Simulation summary

Calculations on a monoclinic La₂IrO₆(10-2) slab (P2₁/c) with r2SCAN yield an IP of 6.1 eV.
Calculations on a triclinic Rb₂Li₂GeO₄(010) slab (P-1) with r²SCAN+rVV10 yield a surface energy σ of 0.6 J/m2.